{"formula": "monoclinic HfO2", "sg": "P21/c", "case": "Be on Hf's site, charge -1, spin 1/2, about C1 symmetry, nucleus: O with 3 Hf at 2.05 to 2.10 Å, 2.83 Å from the atom with the most spin", "xc": "DD-PBE0 on HSE06 geometries", "remark": "this charge is never the stable one", "¹⁷O isotropic hyperfine coupling constant [MHz]": -3.94, "anisotropic ¹⁷O hyperfine coupling constant b (A∥ = a + 2b) [MHz]": -2.47, "oxygen-17 quadrupole coupling constant (QCC) [MHz]": 0.87, "Voronoi spin population of the atom [electrons]": 0.011}
{"formula": "rutile (TiO2)", "case": "substitutional aluminum impurity at the titanium site next to interstitial hydrogen, charge +1, spin 1/2, about C1 symmetry, nucleus: O with 1 Al at 1.94 Å and 2 Ti at 2.14 to 2.16 Å, with the most spin", "xc": "DFT-HSE06", "¹⁷O isotropic hyperfine coupling constant [MHz]": -52.9, "anisotropic ¹⁷O hyperfine coupling constant b (A∥ = a + 2b) [MHz]": -130, "oxygen-17 quadrupole coupling constant (QCC) [MHz]": -14.1, "quadrupolar asymmetry parameter η_Q": 0.09, "Voronoi spin population of the atom [electrons]": 0.875, "s-orbital spin population in the atom's PAW sphere [electrons]": 0.013}
{"formula": "α-quartz SiO2", "sg": "P3221", "case": "Zr on Si's site next to interstitial K, charge 0, spin 1/2, about C1 symmetry, nucleus: O with 1 Si at 1.58 Å, 1 Zr at 2.03 Å and 1 K at 2.65 Å, 2.03 Å from the atom with the most spin", "xc": "PBEsol on HSE06 geometries", "remark": "this charge is never the stable one", "¹⁷O isotropic hyperfine coupling constant [MHz]": -9.85, "anisotropic ¹⁷O hyperfine coupling constant b (A∥ = a + 2b) [MHz]": -2.82, "oxygen-17 quadrupole coupling constant (QCC) [MHz]": -2.56, "Voronoi spin population of the atom [electrons]": 0.051}
{"formula": "MgO", "sg": "Fm-3m", "case": "Ti on Mg's site next to a vacancy of Mg, charge -2, spin 1, about C2v symmetry, nucleus: O with 5 Mg at 1.98 to 2.05 Å, 3.65 Å from the atom with the most spin, mean of 2 alike", "xc": "DD-PBE0 on HSE06 geometries", "¹⁷O isotropic hyperfine coupling constant [MHz]": -0.02, "anisotropic ¹⁷O hyperfine coupling constant b (A∥ = a + 2b) [MHz]": -0.23, "oxygen-17 quadrupole coupling constant (QCC) [MHz]": 1.49, "Voronoi spin population of the atom [electrons]": 0.001}